DFT results

Task: estimate the r²SCAN+rVV10 result for B20C38N18H24 glass (mass density 3.118 g cm⁻³) (remark: a learned potential made the glass).
Answer: Young's modulus 610 GPa, average coordination number 3.86, mean nearest-neighbour bond distance 1.510 angstrom, formation energy E_f 0.163 eV per atom and calculated pressure 50 GPa

Q: What does r²SCAN+rVV10 give for Si10B50C35H5 glass (mass density 2.296 g cm⁻³) (remark: a learned potential made the glass)?
A: The Young's modulus is 255 GPa, the mean nearest-neighbour bond distance is 1.713 angstrom, the formation energy E_f is 0.231 eV per atom and the calculated pressure is -3.2 GPa.

Q: What does r²SCAN+rVV10 give for B45C10N45 glass (mass density 1.925 g cm⁻³) (remark: a learned potential made the glass)?
A: The Young's modulus is 143 GPa, the average coordination number is 3.02, the mean nearest-neighbour bond distance is 1.471 angstrom, the formation energy E_f is -0.731 eV per atom and the calculated pressure is -1.4 GPa.

Q: What does r²SCAN+rVV10 give for Si43N50O7 glass (mass density 3.077 g cm⁻³) (remark: a learned potential made the glass)?
A: The Young's modulus is 268 GPa, the mean nearest-neighbour bond distance is 1.751 angstrom, the formation energy E_f is -1.25 eV per atom and the calculated pressure is -2.5 GPa.

Q: What does r²SCAN+rVV10 give for Si23C65N12 glass (mass density 2.592 g cm⁻³) (remark: a learned potential made the glass)?
A: The Young's modulus is 254 GPa, the average coordination number is 3.37, the mean nearest-neighbour bond distance is 1.662 angstrom, the formation energy E_f is 0.225 eV per atom and the calculated pressure is -1.1 GPa.

Task: estimate the r²SCAN+rVV10 result for Si63C28O9 glass (mass density 2.216 g cm⁻³) (remark: a learned potential made the glass).
Answer: Young's modulus 123 GPa, mean nearest-neighbour bond distance 2.048 angstrom, formation energy E_f -0.0794 eV per atom and calculated pressure -6.0 GPa

Task: estimate the r²SCAN+rVV10 result for B54N46 glass (mass density 2.927 g cm⁻³) (remark: a learned potential made the glass).
Answer: Young's modulus 436 GPa, average coordination number 3.65, mean nearest-neighbour bond distance 1.541 angstrom, formation energy E_f -0.805 eV per atom and calculated pressure 8.2 GPa

Q: What does r²SCAN+rVV10 give for amorphous Si75C16N9 at 2.227 g/cm³ (remark: a learned potential made the glass)?
A: The Young's modulus is 118 GPa, the mean nearest-neighbour bond distance is 2.158 angstrom, the formation energy E_f is 0.162 eV per atom and the calculated pressure is -5.2 GPa.

Task: estimate the r²SCAN+rVV10 result for Si14B18N37H31 glass (mass density 2.515 g cm⁻³) (remark: a learned potential made the glass).
Answer: Young's modulus 183 GPa, mean nearest-neighbour bond distance 1.614 angstrom, formation energy E_f -0.686 eV per atom and calculated pressure 8.3 GPa

Q: What does r²SCAN+rVV10 give for Si24C23N11H42 glass (mass density 2.406 g cm⁻³) (remark: a learned potential made the glass)?
A: The Young's modulus is 164 GPa, the mean nearest-neighbour bond distance is 1.810 angstrom, the formation energy E_f is -0.174 eV per atom and the calculated pressure is 9.7 GPa.

Q: What does r²SCAN+rVV10 give for B5C90N5 glass (mass density 2.846 g cm⁻³) (remark: a learned potential made the glass)?
A: The Young's modulus is 538 GPa, the average coordination number is 3.55, the mean nearest-neighbour bond distance is 1.519 angstrom, the formation energy E_f is 0.562 eV per atom and the calculated pressure is 2.9 GPa.

Task: estimate the r²SCAN+rVV10 result for amorphous B55C28N17 at 2.530 g/cm³ (remark: a learned potential made the glass).
Answer: Young's modulus 324 GPa, average coordination number 3.72, mean nearest-neighbour bond distance 1.582 angstrom, formation energy E_f -0.114 eV per atom and calculated pressure 2.1 GPa